Calculated properties

According to HLE16, tetragonal Hg3Pb2Te5 (space group I-4m2, #119) has an effective mass of electrons of 0.56 m_0.
According to PBEsol, tetragonal ZrSc2Mg (space group P4mm, #99) (remark: without LO-TO splitting) has a highest optical phonon frequency at Γ of 243 1/cm.
At the PBEsol level, monoclinic Al2Sr3As4 (space group C2/c, #15) ((100) biaxial strain, ε = -0.75%) shows a V/N of 26.0 Å^3/atom.
According to LDA, ZnSnSbBi (space group R3m) has a V/N of 31.4 Å^3/atom.
According to HSE06, D019 GaFe3 (space group P6_3/mmc, #194) (remark: doubtful) has a min. optical phonon freq. at Γ (imag. as negative) of 85.58 1/cm.
At the r2SCAN+rVV10 level, trigonal TiHfSSe3 (space group P3m1, #156) (pressure: 1.5 GPa) (remark: without LO-TO splitting) shows a highest optical phonon frequency at Γ of 329 1/cm.
According to r2SCAN, tetragonal Al7Ag (space group P4/mmm, #123) has a lattice constant a of 4.010 Å, a c lattice constant of 8.041 Å, a ρ of 3.810 g/cm³ and an average nearest-neighbor distance ⟨d_NN⟩ of 2.835 Å.
According to PBEsol, K2ThCl4IBr (space group Cm) (remark: without LO-TO splitting) has a highest optical phonon frequency at Γ of 290 1/cm.
According to PBEsol, rhombohedral ZnCd2MgSe4 (space group R3m, #160) (remark: without LO-TO splitting) has a highest optical phonon frequency at Γ of 301 1/cm.
At the MACE-MPA-0 (machine-learned potential) level, monoclinic IrNa4O4 (space group C2/m, #12) shows a min. optical phonon freq. at Γ (imag. as negative) of 88.07 1/cm.
According to PBEsol, triclinic ScInLi2Se3S (space group P1, #1) has a min. optical phonon freq. at Γ (imag. as negative) of 62.01 1/cm, an average electronic part of the relative permittivity of 5.511 and a long-wavelength index of refraction (isotropic average) of 2.348.
According to r2SCAN, TaCuZn2 (space group P4mm) has a lattice constant a of 2.819 Å, a c lattice constant of 7.152 Å, a ρ of 10.97 g/cm³ and an average nearest-neighbor distance ⟨d_NN⟩ of 2.608 Å.